Simulation summary

Q: What does r²SCAN give for a pair made of a Li atom occupying an Al lattice site and an O atom occupying a N lattice site in aluminum nitride?
A: The pairing energy (positive means attraction) for (Li_{Al}–O_{N})⁺ from Li_{Al}⁰ + O_{N}⁺ is 1.00 eV, the pairing energy (positive means attraction) for (Li_{Al}–O_{N})⁰ from Li_{Al}⁻ + O_{N}⁺ is 1.53 eV and the pairing energy (positive means attraction) for (Li_{Al}–O_{N})⁻ from Li_{Al}²⁻ + O_{N}⁺ is 2.10 eV.